Calculations on Rh₂EuSiP in I4/mmm with PBE+U yield a formation energy of -0.82 eV/atom.
Calculations on an atomically thin sheet of TaS₂ (biaxially strained in plane by +1%) with DFT-PBE yield a mean distance to the nearest neighbour of 2.491 Å, a height between the outermost atoms of 3.105 Å, a shortest distance from Ta to its first shell of neighbours of 2.491 Å and a longest distance from Ta to its first shell of neighbours of 2.491 Å.
Calculations on InGa5Al2As8 in Cm with PET-OMat-S+D3(BJ) (machine-learned potential) yield a formation energy of -0.29 eV/atom.
With DFT-PBEsol, we obtain for ordered Ta₀.₅Nb₀.₅Co₂ in P-6m2 (spin polarisation off) a lattice constant a of 4.694 Å, a lattice constant c of 7.658 Å, a density of 11.58 g/cm³ and a mean distance to the nearest neighbour of 2.471 Å.